Relaxed structures from a DFT study of the aqueous oxidation of the Si-Si bond of SiH(SiH3)2-SiH3 (a cluster model of silicon) by H2O2; 6 further explicit waters

They can include metastable forms and fragments. Learned potentials proposed many of the starting structures.

The reactants' complex (24 H, 8 O and 4 Si atoms, singlet), relaxed in B3LYP-D4 in a continuum of water:
36
pbc="F F F"
Si -1.892 -2.797 -1.679
Si -2.203 -1.607 0.319
Si -0.937 -2.594 2.03
Si -4.476 -1.672 0.902
O 2.159 3.756 -0.399
O 2.645 3.21 -1.643
O -0.203 2.502 -0.181
O 3.214 2.163 1.64
O 0.843 0.665 1.497
O 1.429 -0.758 -0.832
O 3.675 0.854 -0.812
O -0.19 0.817 -2.364
H -2.512 -4.144 -1.561
H -0.446 -2.974 -1.979
H -2.525 -2.087 -2.823
H -1.79 -0.192 0.129
H 0.494 -2.708 1.65
H -1.036 -1.809 3.289
H -1.46 -3.962 2.292
H -4.901 -3.083 1.104
H -4.727 -0.923 2.162
H -5.319 -1.079 -0.17
H 1.234 3.385 -0.339
H 3.033 2.328 -1.368
H 0.067 1.844 0.518
H -0.99 2.956 0.158
H 3.687 2.588 2.371
H 2.928 2.885 1.035
H 1.687 1.13 1.69
H 1.065 0.038 0.774
H 0.8 -0.316 -1.458
H 1.379 -1.706 -1.02
H 2.933 0.206 -0.848
H 3.728 1.111 0.131
H -0.32 1.474 -1.638
H -1.078 0.495 -2.575

The products' complex (24 H, 8 O and 4 Si atoms, singlet), relaxed in B3LYP-D4 in a continuum of water:
36
pbc="F F F"
Si 3.25 -0.214 -1.262
Si 2.847 1.057 0.672
Si 3.897 0.137 2.563
Si 0.054 2.27 1.293
O 0.084 -1.527 1.063
O 1.199 1.114 0.965
O -2.998 1.726 -1.268
O -0.309 -1.683 -1.584
O -2.893 -2.538 -1.928
O -2.462 -1.291 2.035
O -3.911 -0.651 -0.165
O -0.605 0.939 -2.322
H 4.71 -0.189 -1.547
H 2.827 -1.623 -1.061
H 2.521 0.347 -2.429
H 3.328 2.452 0.457
H 3.608 0.95 3.774
H 3.405 -1.247 2.791
H 5.369 0.092 2.352
H -0.035 3.221 0.16
H 0.429 3.004 2.525
H -1.232 1.569 1.483
H 0.469 -0.631 1.117
H 0.414 -2.188 -1.984
H -2.863 2.426 -0.612
H -3.6 0.212 -0.53
H -0.131 -1.682 -0.601
H -2.093 1.504 -1.605
H -3.148 -2.377 -2.849
H -1.94 -2.28 -1.876
H -0.824 -1.437 1.449
H -2.526 -0.553 2.66
H -3.012 -1.016 1.252
H -3.607 -1.322 -0.822
H -0.424 0.002 -2.062
H 0.201 1.427 -2.102

An intermediate (24 H, 8 O and 4 Si atoms, singlet), relaxed in B3LYP-D4 in a continuum of water:
36
pbc="F F F"
Si 2.388 3.479 1.141
Si 1.243 1.463 1.484
Si 1.278 0.979 3.778
Si -1.016 1.773 0.861
O -1.865 -0.239 -1.08
O -0.665 0.158 -0.346
O -0.217 -2.136 0.946
O 1.006 1.053 -2.255
O -2.965 -1.915 0.747
O -1.054 -2.03 -2.745
O 0.005 -3.763 -1.186
O 0.815 -0.906 -4.06
H 1.711 4.592 1.861
H 3.793 3.415 1.63
H 2.43 3.834 -0.304
H 2.015 0.384 0.802
H 0.48 1.979 4.538
H 0.69 -0.364 4.041
H 2.658 0.982 4.34
H -1.38 2.507 -0.385
H -1.15 2.98 1.819
H -2.097 0.952 1.479
H -2.373 -0.775 -0.408
H 0.375 0.727 -1.554
H 0.406 -2.059 1.683
H -0.017 -3.263 -0.327
H 0.656 1.915 -2.528
H -0.256 -1.238 0.505
H -2.06 -2.132 1.066
H -3.396 -1.469 1.493
H -1.391 -1.301 -2.106
H -0.306 -1.608 -3.321
H -0.634 -2.763 -2.156
H -0.558 -4.541 -1.051
H 0.519 -0.57 -4.921
H 0.933 -0.103 -3.478
